First-principles data

With DFT-r2SCAN, we obtain for NiIn6 (space group P4/mmm) an energy above the hull (EAH) of 68 meV/atom.